Calculated properties

| formula | space group | case | theory | remark | ΔE_sub [eV] |
|---|---|---|---|---|---|
| InPd3 | Pm-3m, #221 | gold atom occupying an indium lattice site (Au_In), 1 of 8 replaced | HSE06 | doubtful: it includes the strain energy of another functional's geometry | 2.0 |
| InCuGa2O4 | P-1 | N substituting for O (site 2 of 4), 1 in 16 | PBEsol | doubtful: it relaxed to a cell whose proportions differ from the given one's by over 8% | 3.3 |
| zinc-blende gallium monoarsenide | F-43m | Br incorporated on the As sublattice, on 1 of 27 sublattice sites | BEEF-vdW | doubtful: it includes the strain energy of another functional's geometry | 0.8 |
| FeSi-type ruthenium monosilicide | P213, #198 | bromine atom occupying a ruthenium lattice site (Br_Ru), 1 of 16 replaced | SCAN+rVV10 | doubtful: it includes the strain energy of another functional's geometry | 6.2 |